K2WSe4 in Pnma, (210) surface; r²SCAN+rVV10; specific surface energy: 0.25 J m⁻²
cubic CoSeS in P2<sub>1</sub>3, (210) face; r2SCAN; specific surface energy: 0.74 J m⁻²